DFT results

r2SCAN+rVV10 gives the reaction O-H* + VO(OiPr)3 → O-VO(OiPr)2* + iPrOH (first ligand exchange) on α-cristobalite SiO$_2$(101) surface with a single-silanol density of 4.9 nm⁻² (in-plane supercell area 1.63 nm²) (remark: this method missed its lab check on barriers) an activation energy with respect to the adsorbed reactant of 0.75 eV, an apparent barrier referenced to separated reactants of -0.63 eV, an activation energy of the reverse reaction starting from the adsorbed products of 0.12 eV and an energetic span of the reaction path, desorption included (largest rise from any state to a later one) of 0.77 eV.

LAK on r2SCAN geometries gives an H atom (of a hydroxyl; nearest O at 0.991 and 1.74 Å; its O has Zn at 2.02 Å (which has 4 O), Ga at 2.16 Å (5 O), In at 2.32 Å (6 O)) at interstitial H (charge +1; as a hydroxyl; nearest metals Zn at 2.4 Å, Zn at 2.5 Å, In at 2.6 Å, Ga at 2.9 Å and In at 3.0 Å) in amorphous InGaZnO4 (cooled at 3 K/ps) (remark: such values missed their lab check, which had only other elements; a learned potential made the glass; includes a lasting rearrangement of the glass) a ²H quadrupole coupling constant C_Q of 0.217 MHz and an EFG asymmetry parameter η of 0.06.

ωB97M-V//ωB97X-D3(BJ) predicts that gaseous GeF2(NH2) (name: amidodifluorogermanium) has a Ge 4s component of the MO hosting the attached electron after geometry relaxation of the anion of 30 %, a Ge 4p component of the MO hosting the attached electron after geometry relaxation of the anion of 30 %, a N 2p component of the MO hosting the attached electron after geometry relaxation of the anion of 18 %, a F 2p component of the MO hosting the attached electron after geometry relaxation of the anion of 15 % and a √⟨r²⟩ of the excess-electron orbital at the anion's equilibrium structure of 1.8 Å.

a collision-limit estimate on PBE0-D3(BJ) gives the gas-phase reaction Ge(CH2tBu)Cl3 → GeCl3 + CH2tBu (remark: not checked against measurements) a log₁₀ of the upper-bound high-pressure-limit rate coefficient in s⁻¹ at 200 °C of -13.7, a log₁₀ of the upper-bound high-pressure-limit rate coefficient in s⁻¹ at 300 °C of -7.7 and a log₁₀ of the upper-bound high-pressure-limit rate coefficient in s⁻¹ at 400 °C of -3.5.

CCSD(T)//PBE0-D3(BJ) gives the gas-phase reaction RhCl(PF3)2 + SiH4 → RhH(PF3)2 + SiH3Cl (remark: not checked against measurements) a 298 K reaction enthalpy of 15.3 kJ mol⁻¹.

PBE0-D3(BJ) on r2SCAN+rVV10 geometries predicts that the reaction Si-N + H2O → Si-OH + H-N of one molecule with one Si-N bond in non-crystalline SiCN hydrogenated to 21 at.% H (cell formula Si$_{46}$N$_{32}$C$_{26}$H$_{28}$) (one representative bond, length 1.81 Å, reacting Si center with 3 N and 1 C neighbors, departing N with 3 Si at 113° and 121° relative to the bond) (remark: the glass is a bond-switching model; this glass's gap and easiest reactions may be those of defects) has a calculated gamma-point energy gap of the simulation cell before exposure to the molecule of 4.64 eV, a calculated Γ-point electronic gap of the cell in the initial state (molecule in place, not yet reacted) of 4.71 eV and a calculated E$_g$ (supercell, Γ, product state) of 4.61 eV.

r2SCAN+rVV10//rev-vdW-DF2 gives the reaction Al(N(CH3)2)(Cp)* → Al(Cp)* + N(CH3)2* on Al-terminated Al3Ta(110) (remark: this method puts whole depositions too far uphill) an energy of reaction with all species adsorbed separately of 0.53 eV.

r2SCAN on r2SCAN+rVV10 geometries gives a t-HfO$_2$ (110) slab in vacuum (P42/nmc, 6 cation layers) (indexed in a 3.6 × 3.6 × 5.2 Å basis, double-sided HCl adsorption, 2 per side per 26 Å² cell) (remark: not checked against measurements; it may have no barrier to the lower form; sensitive to the arrangement of H; only metastable) a magnitude of the vacuum potential step across the slab of 0.01 eV.

scalar-relativistic r2SCAN gives an isolated pair of neutral Mg and Fe atoms (lowest electronic state found, spin-unrestricted) a ⟨S^2⟩ at 1 Å separation of 2.01, a ⟨S^2⟩ at 1.1 Å separation of 2.02, a ⟨S^2⟩ at 1.2 Å separation of 2.04, a ⟨S^2⟩ at 1.3 Å separation of 2.04, a ⟨S^2⟩ at 1.4 Å separation of 2.06 and a ⟨S^2⟩ at 1.5 Å separation of 6.07.

ωB97X-D3(BJ) gives gaseous SnH2(SiH3)⁻ (singlet, anion of: dihydrido(silyl)tin) a Hirshfeld charge of the tin atom of -0.30 e, a Hirshfeld charge on each terminal H atom bonded to the central Sn of -0.17 e and a silyl Hirshfeld charge of -0.36 e.

r²SCAN gives an O atom (bonded to 3 Ga; 3.21 Å from the defect) at an O vacancy (charge 0; the missing O was bonded to 3 Ga; nearest metals Ga at 1.5 Å, Ga at 1.6 Å, Ga at 2.5 Å, Ga at 3.3 Å and Ga at 3.3 Å) in non-crystalline Ga$_2$O$_3$ (remark: such values missed their lab check; a learned potential made the glass) a C_Q (e²qQ/h) of ¹⁷O of 3.92 MHz and an EFG asymmetry parameter η of 0.68.

PBE0-D3(BJ)//ωB97X-D3(BJ) predicts that the gas-phase dissociative electron attachment e⁻ + SbCl3(OH2) → SbCl2(OH2)⁻ (as loosely held pieces) + Cl (remark: not checked against measurements; a ground state's spin is unsure) has a thermochemical threshold at 0 K of 1.43 eV.

transition-state theory on rev-vdW-DF2//r2SCAN+rVV10 gives tetrakis(dimethylamido)hafnium adsorbed on a full inhibitor layer of 1,2,4-triazole (bound by triazole → C2H3N3*; 3.8 per nm²) on clean Ru(0001) surface (10 Pa gas pressure, 1.57 nm² cell) (remark: not checked against measurements; with estimated vibrations) a log10 of the fractional coverage of physisorbed or chemisorbed intact molecules in equilibrium with the gas at 250 °C, not counting reactions of -8.8.

r2SCAN+rVV10//rev-vdW-DF2 gives the reaction Pt(MeCp)(CH3)3(g) + 1/2 Si2H6(g) → PtSi(s) + cyclo[C(CH2)CHCHCHCH](g) + 3/2 C2H4(g) + 7/2 H2(g) (remark: this method missed its lab check, putting depositions too far uphill) a ΔE$_{el}$ for the reaction of 0.36 eV, a reaction free energy at 200 °C with each gas at 1 bar of -2.78 eV, a reaction free energy at 300 °C with each gas at 1 bar of -3.31 eV and a reaction free energy at 400 °C with each gas at 1 bar of -3.86 eV.

rev-vdW-DF2 predicts that AlMeCl2 adsorbed on bare Mo(110) (0.89 intact molecules per nm²) (remark: at best metastable, as a reacted form is lower in r2SCAN+rVV10) has a closest bonding distance of adsorbate Al to surface Mo of 2.63 Å.

CCSD(T)//ωB97X-D3(BJ) gives gaseous GeMe2F2 (name: difluorodimethylgermane) (remark: not checked against measurements; the ion is at best metastable; a dipole-bound anion wouldn't show in this basis) an EA_ad of -0.35 eV.

r2SCAN+rVV10 on rescaled r2SCAN geometries gives one O atom captured by the Pt monovacancy in platinum dialuminide (PtAl$_2$) (Fm-3m) (O neighboring 3 Al, incl. Pt vacancy formation, μ_O from H$_2$O with H$_2$ as product, μ_Pt from pure Pt) (remark: not checked against measurements) a solution energy E$_{sol}$ excluding zero-point energy of 2.14 eV and an energy of dissolution (r2SCAN ZPVE included) of 1.90 eV.

HSE06 ΔSCF on r2SCAN+rVV10 geometries gives an O atom (bonded to H and C; donating an H bond to O) of intact adsorbed acetylacetone (enol) on bare (0001) β-Si$_3$N$_4$ (surface concentration Γ = 0.67 nm⁻²) (remark: its lab check passed, but had no case like this; the surface is metastable, as it has a lower form; at best metastable, as a reacted form is lower; less sure, as electrons probably drifted into a level that the hole pulls down) an O 1s BE (vs. E$_{vac}$ of the adsorbate-free surface, one-point calibration to experiment) of 539.85 eV.

ωB97M-V//ωB97X-D3(BJ) predicts that electron-impact ion-pair formation from gas-phase GeOCl giving GeCl⁺ and O⁻ (remark: not checked against measurements) has a thermochemical threshold at 0 K of 9.78 eV.

PBEsol gives Heusler MgNi2In (Fm-3m) (r2SCAN structure) a v$_F$ (Fermi-surface average) of 6.61 ×10⁵ m/s.

r2SCAN-D4/SMD//B3LYP-D4 gives the aqueous reaction SiH(OH)(NH2)(SiH3) + H2O → Si(OH)2(NH2)(SiH3) + H2 (undissociated molecules at 1 mol/L in pure water, no explicit solvent) (remark: checked against only a few measurements) a ΔG$_{rxn}$ at 25 °C of -93.0 kJ mol⁻¹.

r2SCAN-D4//ωB97X-D3(BJ) gives the gas-phase electron-impact dissociative ionization RhCl(CO) + e⁻ → CO⁺ + RhCl + 2e⁻ (remark: not checked against measurements; a ground state's spin is unsure) a thermochemical threshold at 0 K of 16.21 eV.

PBE0-D3(BJ)//ωB97X-D3(BJ) predicts that the gas-phase dissociative electron attachment e⁻ + ZrCp2Cl → ZrCpCl⁻ + Cp (remark: not checked against measurements; a ground state's spin is unsure) has a thermochemical threshold at 0 K of 3.56 eV.

r2SCAN+rVV10 predicts that magnesium-doped wurtzite ZnO (33.3% of cation sites) ((0001) film, in-plane biaxial strain +3%, a single quasi-random Zn$_{32}$Mg$_{16}$O$_{48}$ configuration) has a mean BEC of Zn perpendicular to c of 2.05 e, a Z*$_{33}$(Zn), mean, with axis 3 along c of 2.06 e, a mean BEC of Mg perpendicular to c of 1.88 e, a Z*$_{33}$(Mg), mean, with axis 3 along c of 2.03 e, a mean BEC of O perpendicular to c of -2.00 e and a Z*$_{33}$(O), mean, with axis 3 along c of -2.05 e.